Calculated properties

Re adatom on a free-standing 1T-ZrS2 monolayer containing a single top-layer S vacancy, relaxed adsorption configuration, approached from below; r2SCAN+rVV10 (remark: this method missed its lab check); height above the sheet's mid-plane: -1.71 Å
a-Co65Mo35, melt-quench structure, initially aligned spins, no thermal disorder; r2SCAN + Kubo-Greenwood on PBEsol geometries (remark: the same calculation in PBEsol missed its lab check on glasses; this functional tends to overestimate metals' moments; a learned potential made the glass); residual resistivity of one spin channel alone (spin parallel to the starting moments): 250 μΩ cm; residual resistivity of one spin channel alone (spin antiparallel to the starting moments): 270 μΩ cm
vanadium nitride (VN) (P-6m2, No. 187), La dopant on a vanadium site, element-rich limits at μi = μi(pure element) or where a vacancy formation energy reaches zero, other compounds neglected; PBEsol on r2SCAN geometries (remark: not checked against measurements); solution energy (V-rich, La from bulk La): 7.45 eV; solution energy (N-rich, La from bulk La): 4.70 eV
a-SiO2 surface at a coverage of 4.1 F nm⁻², etch step (*O)3SiF + CF4(g) → (*O)2SiF2 + *OCF3 (CF4 breaking the Si-O back bond), site: Si, initial bonds: F 1.56 Å, O 1.61 Å, O 1.62 Å, O 1.64 Å, bond broken: 1.64 Å, cell area: 1.45 nm²; transition-state theory on rev-vdW-DF2//r2SCAN+rVV10 (remark: r2SCAN+rVV10 missed its lab check on barriers; one patch of a glass that a learned potential made; one site of one small amorphous model; the surface is metastable, as it has a lower form); log10 of the rate of crossing the barrier in s⁻¹ (from the gas at 1 Torr, per free site, 25 °C): -47.8; log10 of the rate of crossing the barrier in s⁻¹ (from the gas at 1 Torr, per free site, 250 °C): -26.4; log10 of the rate of crossing the barrier in s⁻¹ (from the gas at 1 Torr, per free site, 600 °C): -14.8; log10 of the rate constant of crossing the barrier in s⁻¹ (from the adsorbed state, 25 °C): -41.3; log10 of the rate constant of crossing the barrier in s⁻¹ (from the adsorbed state, 250 °C): -18.5; log10 of the rate constant of crossing the barrier in s⁻¹ (from the adsorbed state, 600 °C): -6.4
ZnInGaO4 (R3m), Co on Zn's site, ordered model, charge +1, 4 unpaired electrons, no free-carrier scattering, 1e20 defects/cm³, 300 K, relaxation-time approximation; HSE06 (partly with r2SCAN force constants) + T-matrix and Boltzmann transport (remark: the same calculation in r2SCAN missed its lab check on dopants that give free carriers; the defect's scattering is probably a little low; leaves out scattering by the defect's spin or reorientation; the change in the bonds probably reaches beyond the atoms calculated; the real, disordered material conducts heat much less well); phonon frequency (below which 50% of the heat is carried): 1.7 THz; phonon mean free path (below which 50% of the heat is carried): 180 nm
tantalum nitride (TaN) (P-6m2, No. 187), dissolved Zn, element-rich limits at μi = μi(pure element) or where a vacancy formation energy reaches zero, other compounds neglected; DFT-r2SCAN (remark: this method missed its lab check; may not be converged with the cell's size; this route is in doubt); equilibrium activation energy of diffusion by N vacancies, from its most stable site (Ta-rich): 8.01 eV; equilibrium activation energy of diffusion by N vacancies, from its most stable site (N-rich): 15.97 eV
clean GaP(110) with adsorbed O3, coverage 0.80 per nm², reacted: split into O (on Ga and P), PO (with P from the surface, on Ga) and O (on Ga), 2 O-O bonds opened; RPBE-D3//r2SCAN+rVV10 (remark: the same calculation in r2SCAN+rVV10 missed its lab check); reactive adsorption energy from the gas (negative if exothermic): -9.64 eV
bimolecular gas-phase exchange TiHI3 + SiH4 → TiH2I2 + SiH3I; CCSD(T)//ωB97X-D3(BJ) (remark: not checked against measurements); reaction enthalpy at 298 K: 129.1 kJ/mol
RuAl(110)-supported Mn_3 cluster (bare support), lowest total energy among the structures sampled, no cluster-surface reaction; r2SCAN+rVV10 (remark: this method missed its lab check; the program warned about an electronic state; the slab's magnetism may be an artefact); binding energy per atom against isolated adatoms (positive if bound): 0.14 eV; energy to detach one atom as an isolated adatom: 0.18 eV; binding energy per atom against free atoms (positive if bound): 3.63 eV
the reaction CH3CH* → CH2CH* + H* on Ir(100); rev-vdW-DF2 (remark: not checked against measurements); reaction energy (each species adsorbed separately): -0.51 eV
TS1 for Ga–As bond cleavage in Ga(OH)2(H2O)-AsH2 (GaAs cluster model) by aqueous OH⁻, no further explicit waters, etchant at 1 mol/L, hydrolysis; at this point: Ga-O forms and Ga-As breaks; B3LYP-D4/C-PCM; magnitude of the imaginary frequency: 102 cm-1
AcBbA BcCaB to AcBbA CaAbC sliding transition in a bilayer of α-In2Se3-type Al2Te3 with the fourfold sides facing, site letters run upward through the stack, cations lowercase and anions uppercase; DFT (LDA) (remark: not checked against measurements; a change to the β form may be easier than sliding); sliding barrier: 19.70 meV per unit cell; sliding barrier per area: 1.397 meV/Å²
the reaction SiH4* + F* → SiH3* + HF* on Si-terminated TaSi2(10-12) precovered with 15.7 F per nm², 1.53 nm² cell; r2SCAN+rVV10//rev-vdW-DF2 (remark: the same calculation in rev-vdW-DF2 missed its lab check on clean surfaces' barriers; the layer has a lower arrangement that the search missed; the surface itself rearranges; the layer rearranges into a lower form than its reference; the search may have missed a lower arrangement of the layer; may include a further rebuilding of the surface; a lower path, on which other bonds change too, may exist; it binds differently on the clean surface); energy of the transition state less that on the clean surface, both relative to the gas: 1.15 eV
initially adsorbate-free Cu(110) slab with Cl added at an areal density of 5.6 nm⁻², recoil ejection of Cl from the surface, momentum imparted along the outward normal to the topmost atom, Cl, held to the surface by 2 Cl-Cu bonds, 0.72 nm² surface cell at 0 K; RPBE on r2SCAN geometries (remark: the same calculation in r2SCAN missed its lab check on differences between elements' cohesive energies); frozen-atom removal energy (to take neutral Cl far away with every atom frozen): 3.11 eV
a Ga vacancy near the interface of SiO2 on the polar faces of GaN, 6.0 Å into the GaN from interface 1, the Ga face, (0001), of GaN against SiO2, at a site bonded to 4 N; DFT-HSE06 (remark: one site in one model; the defect moves or rebonds away from this site; not converged with the cell's size; an unsure charge correction; this method missed its lab check); transition level above valence band of amorphous SiO2 (+3/0): 2.12 eV; transition level below conduction band of amorphous SiO2 (+3/0): 5.35 eV
GaF3(01-12) with one added GaF3 unit, reaction GaBr2* + F* → GaFBr2(g) at the added Ga atom (originally bonded to 6 F), simulation cell with a 2.01 nm² cross-section parallel to the surface; ωB97M-V//r2SCAN+rVV10 (remark: not checked against measurements; a state may be metastable); desorption energy of the etch product: 2.49 eV
Cd-substituted wurtzite ZnS (33.3% cation-site substitution), zero external stress, random alloy modelled by one Zn32Cd16S48 SQS; DFT-r2SCAN (remark: not checked against measurements); electromechanical coupling kt²: 0.8 %
ZB gallium arsenide, complex formed by Ga on the As site and a Zn dopant on a Ga site, charge 0, spin 1/2, about Cs symmetry, nucleus: Ga with 3 As at 2.42 to 2.47 Å and 1 Ga at 2.50 Å, 2.5 Å from the atom with the most spin, mean of 2 alike; r2SCAN on HSE06 geometries (remark: probably depends on the cell's size); net spin on the atom (in its Voronoi cell): 0.113 electrons
antimonselite (antimony selenide), Ru interstitial; DD-RSH-CAM (remark: a lower state may be missing; a charge may not be stable; a further charge may be stable; this method missed its lab check); highest stable charge: 3 e
hydroxylated α-Al2O3(0001), with 15.3 bridging OH per nm², O atom (in a molecule with no bond to the surface; bonded to C; accepting 2 H bonds from O) of intact adsorbed butanal, coverage 0.73 per nm²; r2SCAN ΔSCF on r2SCAN+rVV10 geometries (remark: not checked against measurements; less sure, as electrons probably drifted into a level that the hole pulls down); core-level O 1s binding-energy shift (relative to O bonded to C in gaseous butanal): -1.51 eV; final-state (screening) part of the O 1s shift (relative to O bonded to C in gaseous butanal): -1.48 eV
pristine CoSi2(111) terminated by a complete Si–Co–Si triple layer, Cl atom (bonded to Mo, and to Si of the surface; one of 2 alike) of intact adsorbed MoOCl4, surface coverage 0.91 nm⁻²; r2SCAN on r2SCAN+rVV10 geometries (remark: partly dissociated, with a bond stretched by over 18%; at best metastable, as a reacted form is lower); Bader charge of Cl (ground state): -0.66 e; Bader charge of Cl (with the core hole, counting its charge): -0.07 e; adsorbate's gain of Bader electrons with the core hole (which overstates the charge transfer): 0.57; range of the initial-state Cl 2p3/2 shifts over the like atoms (highest less lowest): 0.13 eV
ruthenium dioxide (RuO2) (P42/mnm, No. 136), Cl trapped at a vacancy of Ru, Cl neighboring 1 O, incl. Ru vacancy formation, μ_Cl from Cl2(g), μ_Ru from pure Ru; RPBE on rescaled r2SCAN geometries (remark: not checked against measurements; run without spin, though r2SCAN would give the crystal moments); solution energy (without zero-point energy): 5.11 eV; solution energy (with zero-point energy from r2SCAN): 5.15 eV
Rh(acac)(cod) adsorbed on Rh(211), acac: acetylacetonate, cod: 1,5-cyclooctadiene; rev-vdW-DF2; C-H bond length within the adsorbate: 1.16 Å
molybdenum phosphide (MoP) (P-6m2, No. 187), Cd diffusing by the vacancy mechanism, P sublattice, paired with V_P, rich limits at the elemental references or the onset of spontaneous vacancy formation, other compounds not considered; DFT-r2SCAN (remark: this method missed its lab check; diffusion in real samples may be far faster); activation energy of diffusion with equilibrium vacancies (Mo-rich): 3.58 eV; activation energy of diffusion with equilibrium vacancies (P-rich): 4.99 eV
germanium-I, In-vacancy complex, at the measured lattice, charge -2, spin 1/2, about C2h symmetry, nucleus: In with 6 Ge at 2.83 to 2.86 Å, part of the defect, 2.85 Å from the atom with the most spin; r2SCAN on HSE06 geometries (remark: probably depends on the cell's size; sensitive to the k-mesh); net spin on the atom (in its Voronoi cell): -0.002 electrons
monoclinic zirconia, complex formed by a La dopant on a Zr site and a Ta dopant on a Zr site, charge -1, spin 1/2, about C1 symmetry, nucleus: Zr with 7 O at 2.02 to 2.29 Å, 3.96 Å from the atom with the most spin; DFT-HSE06 (remark: hardly checked against measurements for such a metal; the isotropic part is numerically unsure by about 3 MHz; the isotropic part lacks core polarization); isotropic ⁹¹Zr hyperfine coupling a: 4.51 MHz
niobium trialuminide (NbAl3) (I4/mmm, No. 139), Pd diffusing by the vacancy mechanism, replacing aluminum, with an aluminum-site vacancy as its partner; optB86b-vdW on r2SCAN geometries (remark: not checked against measurements); solute-vacancy binding energy (positive if they attract): -0.23 eV
product complex of the gas-phase abstraction Mo(PhMe)2 + OH → Mo(cyclo[C(CH2)CHCHCHCHCH])(PhMe) + H2O, spin-1/2 state; PBE0-D3(BJ)//ωB97X-D3(BJ) (remark: not checked against measurements); enthalpy at 298 K relative to the separated reactants: -155.5 kJ/mol
Ta at the coincidence interface of Ru(0001) with N-terminated WC-type TaN(0001), one solute atom per 1.01 nm², matched at 16:13 surface cells, rotated by 13.9°, TaN strained by 2.2% and 2.2%; DFT-r2SCAN (remark: not checked against measurements; an idealized interface, with no sites tried inside the TaN; the fracture surfaces are metastable); free-surface segregation energy from a substitutional site in bulk Ru (negative if bound) (solute on the Ru fracture surface): -0.49 eV
product complex of the gas-phase ligand exchange MoO2F2 + Al(N(CH3)2)3 → MoO2(N(CH3)2)F + Al(N(CH3)2)2F, singlet state; ωB97X-D3(BJ); Mo-F distance (bond that the reaction breaks): 4.34 Å; Mo-F Mayer bond order (bond that the reaction breaks): 0.00; Al-N distance (bond that the reaction breaks): 3.77 Å; Al-N Mayer bond order (bond that the reaction breaks): 0.00; Mo-N distance (bond that the reaction forms): 1.91 Å; Mo-N Mayer bond order (bond that the reaction forms): 1.07
hafnon (hafnium silicate), complex formed by a La dopant on a Hf site and an O vacancy, global-minimum configuration found for each charge state; DFT-r2SCAN (remark: the supercell may bias an open shell's anisotropy; not checked against measurements); lowest principal value of the elastic dipole (positive if it expands the crystal) (charge -2, Fermi level at the valence band top): 14.4 eV; middle principal value of the elastic dipole (positive if it expands the crystal) (charge -2, Fermi level at the valence band top): 23.6 eV; highest principal value of the elastic dipole (positive if it expands the crystal) (charge -2, Fermi level at the valence band top): 28.3 eV
W (Im-3m), ordered alloy with S on 1 of 16 W sites, neutral W15S cell of symmetry P4mm; DFT-r2SCAN; mean lattice constant a (of the host's cell): 3.167 Å; mean lattice constant b (of the host's cell): 3.164 Å; mean lattice constant c (of the host's cell): 3.164 Å